We ran PET-OMat-S (machine-learned potential) on AuGe2InLi4 [#166] and found that its single-crystal elastic constant C11 is 84.36 GPa, its single-crystal elastic constant C12 is 29.31 GPa, its single-crystal elastic constant C13 is 19.71 GPa, its single-crystal elastic constant C33 is 90.14 GPa and its single-crystal elastic constant C44 is 5.70 GPa.